Simulation summary

We ran RPBE on Ir in Fm-3m, no. 225 (under a constant hydrostatic tension of 2 GPa, in tension along [100], other stresses relaxed, stress and strain counted from the hydrostatic state) and found that its tensile stress (true) at 1% extension is 4.20 GPa, its tensile stress (true) at 2.5% extension is 10.4 GPa, its tensile stress (true) at 5% extension is 19.7 GPa, its tensile stress (true) at 7.5% extension is 27.5 GPa and its tensile stress (true) at 10% extension is 33.8 GPa.

We ran RPBE on MoSi2 in I4/mmm, no. 139 (C11b structure, in tension along [100], other stresses relaxed) and found that its tensile stress (true) at 1% extension is 3.41 GPa, its tensile stress (true) at 2.5% extension is 8.24 GPa, its tensile stress (true) at 5% extension is 15.5 GPa, its tensile stress (true) at 7.5% extension is 21.8 GPa, its tensile stress (true) at 10% extension is 27.1 GPa and its tensile stress (true) at 12.5% extension is 31.4 GPa.

We ran DFT-PBEsol on Si in Fd-3m, no. 227 (under a constant hydrostatic pressure of 4 GPa, in tension along [100], other stresses relaxed, stress and strain counted from the hydrostatic state) and found that its tensile stress (true) at 15% extension is 20.7 GPa, its tensile stress (true) at 17.5% extension is 23.7 GPa, its tensile stress (true) at 20% extension is 26.0 GPa, its tensile stress (true) at 22.5% extension is 26.8 GPa, its tensile stress (true) at 23.8% extension is 26.6 GPa and its tensile stress (true) at 25% extension is 25.6 GPa.

When an ordered alloy with boron at a site fraction x = 1/4 on the aluminum sublattice of AlN in P63mc, no. 186 (wurtzite structure, neutral Al3BN4 cell of symmetry P3m1, B fills whole (0001) planes, in tension along [0001], other stresses relaxed) is calculated with RPBE, the tensile stress (true) at 15% extension is 44.2 GPa, the tensile stress (true) at 16.2% extension is 43.9 GPa and the tensile stress (true) at 17.5% extension is 42.4 GPa.

We ran RPBE on BAs in F-43m, no. 216 (in tension along [110], other stresses relaxed) and found that its tensile stress (true) at 1% extension is 2.77 GPa, its tensile stress (true) at 2.5% extension is 6.60 GPa, its tensile stress (true) at 5% extension is 12.2 GPa, its tensile stress (true) at 7.5% extension is 16.9 GPa, its tensile stress (true) at 10% extension is 20.7 GPa and its tensile stress (true) at 12.5% extension is 23.8 GPa.

When Si3N4 in P63/m, no. 176 (β-Si3N4-type structure, in uniaxial strain normal to (0001), lateral lattice held) is calculated with DFT-PBEsol, the tensile stress (true) at 18% extension is 54.2 GPa, the tensile stress (true) at 21% extension is 56.8 GPa, the tensile stress (true) at 24% extension is 58.2 GPa, the tensile stress (true) at 27% extension is 58.8 GPa, the tensile stress (true) at 30% extension is 58.7 GPa and the tensile stress (true) at 33% extension is 57.9 GPa.

We ran DFT-r2SCAN on GaAs in F-43m (in uniaxial strain normal to (110), lateral lattice held) and found that its tensile stress (true) at 1.2% extension is 1.66 GPa, its tensile stress (true) at 3% extension is 3.94 GPa, its tensile stress (true) at 6% extension is 7.17 GPa, its tensile stress (true) at 9% extension is 9.71 GPa, its tensile stress (true) at 12% extension is 11.7 GPa and its tensile stress (true) at 15% extension is 13.1 GPa.

When Ru in P63/mmc (under a constant hydrostatic pressure of 8 GPa, in tension along [0001], other stresses relaxed, stress and strain counted from the hydrostatic state) is calculated with DFT-PBEsol (remark: past the first instability in r2SCAN), the tensile stress (true) at 10% extension is 49.6 GPa, the tensile stress (true) at 12.5% extension is 56.3 GPa, the tensile stress (true) at 15% extension is 59.8 GPa, the tensile stress (true) at 17.5% extension is 60.7 GPa, the tensile stress (true) at 20% extension is 60.7 GPa and the tensile stress (true) at 22.5% extension is 60.2 GPa.

We ran DFT-r2SCAN on PtAl2 in Fm-3m (fluorite-type structure, in tension along [111], other stresses relaxed) (remark: past the first instability in r2SCAN) and found that its tensile stress (true) at 32.5% extension is 18.6 GPa, its tensile stress (true) at 35% extension is 18.3 GPa and its tensile stress (true) at 37.5% extension is 17.3 GPa.

We ran DFT-PBEsol on an ordered alloy with Al on 1 of 6 Ga sites in GaN in P63mc (wurtzite structure, neutral Ga5AlN6 cell of symmetry P31m, in tension along [0001], other stresses relaxed) and found that its tensile stress (true) at 14% extension is 34.7 GPa, its tensile stress (true) at 14.6% extension is 34.7 GPa, its tensile stress (true) at 15% extension is 34.3 GPa, its tensile stress (true) at 15.6% extension is 34.0 GPa, its tensile stress (true) at 16.2% extension is 33.3 GPa and its tensile stress (true) at 17.5% extension is 27.9 GPa.

When Al in Fm-3m (in uniaxial strain normal to (100), lateral lattice held) is calculated with DFT-r2SCAN (remark: past the first instability in r2SCAN), the tensile stress (true) at 24% extension is 14.5 GPa, the tensile stress (true) at 27% extension is 14.8 GPa, the tensile stress (true) at 30% extension is 14.9 GPa, the tensile stress (true) at 33% extension is 14.8 GPa and the tensile stress (true) at 36% extension is 14.5 GPa.

We ran DFT-PBEsol on AuAl2 in Fm-3m, no. 225 (fluorite-type structure, in tension along [100], other stresses relaxed) and found that its tensile stress (true) at 1% extension is 0.73 GPa, its tensile stress (true) at 2.5% extension is 1.73 GPa, its tensile stress (true) at 5% extension is 3.38 GPa, its tensile stress (true) at 7.5% extension is 4.92 GPa, its tensile stress (true) at 10% extension is 6.51 GPa and its tensile stress (true) at 12.5% extension is 8.38 GPa.